Calculated properties

Calculations on La2MnZnC (#123) with r²SCAN + SOC yield an orbital moments (spins along c, Mn) of -0.003 μB and an orbital moments (spins along a, Mn) of 0.002 μB. Calculations on LaMn3Cr4O12 (Im-3) (at 300 K) with r²SCAN+U yield a median free path (heat carriers) of 120 nm, a median speed (heat carriers) of 4.1 km/s and a median lifetime (heat carriers) of 30 ps.